Task: estimate the hybrid DFT (HSE06) result for AgInTeSe (P1, #1) (remark: doubtful: it includes the strain energy of another functional's geometry).
Answer: enthalpy of mixing ΔH_mix from the R-3m end members AgInSe2 and AgInTe2 11.21 meV/atom